First-principles data

HSE06 gives a neutral Sb vacancy (VSb) in Sc<sub>6</sub>ZnSb<sub>2</sub> [P-62m, #189] (27-atom supercell) a density of states within about 0.4 eV of the Fermi level of 0.817 states/eV per atom. MACE-MPA-0 (machine-learned potential) predicts that the (100) surface of HfZn8 [I4/mmm] (8.3 Å film) has a surface energy of 0.9 J/m². OFR2 predicts that a neutral N vacancy (VN) in Zr<sub>5</sub>BN<sub>4</sub> [I4/m, #87] (30-atom host supercell, chemical potentials taken from the elemental phases) (remark: doubtful: it includes the strain energy of another functional's geometry) has a formation energy of 3.6 eV. PBEsol0 gives ordered Rb<sub>0.5</sub>K<sub>0.5</sub>InSbH [Pm, #6] a calculated band gap of 2.0 eV. LDA gives the (11-20) facet of YNiCuZn [R3m, #160] (4.1 Å thin film) (remark: doubtful: it includes the strain energy of another functional's geometry) a surface energy of 1.6 J/m². HSE12s gives KBa<sub>3</sub>Ru<sub>2</sub>O<sub>9</sub> [P-3m1, #164] (remark: not the ground state) a largest spin moment on one atom of 1.533 μB. rVV10 predicts that neutral antisite Ga on the Te sublattice (GaTe) in ordered In<sub>0.5</sub>Ga<sub>0.5</sub>S<sub>0.75</sub>Te<sub>0.25</sub> [P3m1, #156] (32-atom supercell) (remark: doubtful: the moment doesn't fit the electron count, so bands are partly filled on this k-mesh) has a net spin moment of the cell of 0.556 μB and a largest spin moment on one atom of 0.090 μB. PBEsol predicts that the (010) facet of In<sub>3</sub>BAs<sub>2</sub>Sb<sub>2</sub> [Cm, #8] (8.4 Å thin film) has an electron affinity of 4.1 eV. HSEsol+SOC predicts that the (100) facet of SrB<sub>2</sub>C<sub>2</sub> [P4/mbm, #127] (5.4 Å thin film) (remark: doubtful: it includes the strain energy of another functional's geometry) has a surface energy of 2.2 J/m². r2SCAN+rVV10 gives the (001) facet of Ni<sub>6</sub>Cu<sub>5</sub>Al [Immm, #71] (16.0 Å thin film) a surface energy of 2.5 J/m². r2SCAN predicts that Pb substituting for Ca (6-fold site) in Ca5Ir3O12 [P-62m] (1 in 10) has a substitution energy of 4.0 eV. HSE06 predicts that the (110) facet of CoPt<sub>2</sub> [I4/mmm, #139] (5.7 Å thin film) has a net magnetic moment of 1.1 μB per atom. r2SCAN predicts that Ca2NiAuN [P4/mmm] has a lattice constant a of 5.002 Å and a lattice constant c of 3.591 Å. r2SCAN gives PbSbO<sub>2</sub>I [P2<sub>1</sub>/m, #11] a formation energy of -1.3 eV per atom. GAM predicts that a neutral C vacancy (3-fold site) in Hf6C5 [R-3m] (33-atom cell) has a density of states within about 0.4 eV of the Fermi level of 0.457 states/eV per atom. r2SCAN gives F incorporated on the O sublattice (FO) in Zr<sub>3</sub>O [P6<sub>3</sub>22, #182] (1/6 substitution) a density of states within about 0.4 eV of the Fermi level of 0.619 states/eV per atom. r2SCAN-L predicts that Ge incorporated on the Si sublattice (GeSi) in ε-FeSi-type nickel monosilicide (1/16 substitution) (remark: doubtful: it includes the strain energy of another functional's geometry) has a substitution energy of 0.6 eV. PET-MAD-S 1.6 (machine-learned potential) gives the (110) facet of K<sub>2</sub>LiInAs<sub>2</sub> [Cmce, #64] (9.9 Å thin film) a surface energy of 0.5 J/m². HSE06 predicts that the (001) facet of ScSeS [C2/m, #12] (20.2 Å thin film) has an ionization potential of 5.5 eV. r2SCAN gives Pt<sub>5</sub>Ag<sub>6</sub> [C2/m, #12] a volume of 16 Å³ per atom. r2SCAN+SOC predicts that a neutral Pt vacancy (VPt) (site 3 of 3) in Sr<sub>2</sub>Pt<sub>4</sub>PdGa<sub>3</sub> [P-4m2, #115] (30-atom supercell) has a density of states within about 0.4 eV of the Fermi level of 0.406 states/eV per atom. HSE06 gives ordered Mg<sub>0.5</sub>Zn<sub>0.5</sub>S [Pmc2<sub>1</sub>, #26] a volume of 21 Å³ per atom. PBEsol gives a neutral Co vacancy in Co4InSe8 [F-43m] (26-atom cell, from the pure elements) a formation energy of 2.1 eV. rev-vdW-DF2 predicts that a slab model of the (110) surface of V<sub>2</sub>Mo (with a thickness of about 11 Å) has a work function of 5.1 eV. PBEsol predicts that ordered PtSe<sub>0.75</sub>S<sub>0.25</sub> [Pm-3m, #221] has a density of states within about 0.4 eV of the Fermi level of 0.502 states/eV per atom, a shear modulus (Hill average) of 33.97 GPa, a Young's modulus (Hill average) of 95.10 GPa, a highest zone-centre vibration of the computed cell of 216.1 cm⁻¹, a Poisson's ratio (Hill average) of 0.400 and a longitudinal speed of sound in a polycrystal of 4.005 km/s. PBEsol gives Hf incorporated on the Sr sublattice (HfSr) in SrCoGa<sub>5</sub> [P4/mmm, #123] (1/4 substitution) a density of states within about 0.4 eV of the Fermi level of 0.349 states/eV per atom. r2SCAN0 gives In<sub>2</sub>GaPAs<sub>2</sub> [Pm, #6] a calculated widest gap near the Fermi level of 1.503 eV and a calculated gap between filled and empty levels of 1.503 eV. HSEsol predicts that the (001) surface of WMoIrAg [Pmma] (9.8 Å film) has a work function of 4.2 eV. r2SCAN+rVV10 gives S incorporated on the Se sublattice (SSe) in a sheet of Si<sub>2</sub>Se (1/16 substitution) an ionization potential of 4.9 eV. r2SCAN+SOC gives ordered TaMoS<sub>1.5</sub>Se<sub>2.5</sub> [P3m1, #156] a density of states within about 0.4 eV of the Fermi level of 0.350 states/eV per atom. r2SCAN predicts that In<sub>5</sub>N<sub>2</sub>P<sub>3</sub> [Cm, #8] has a lattice constant a of 13.07 Å, a lattice constant b of 3.913 Å, a lattice constant c of 9.583 Å, a density of 5.463 g/cm³, a mean distance to the nearest neighbour of 2.289 Å and a β of the conventional cell of 120.5 °. r2SCAN+rVV10+SOC gives ordered In<sub>0.6</sub>Al<sub>0.4</sub>P<sub>0.6</sub>Sb<sub>0.4</sub> [Cm, #8] (remark: doubtful) a hole mass (harmonic mean over directions) of 0.178 m_e.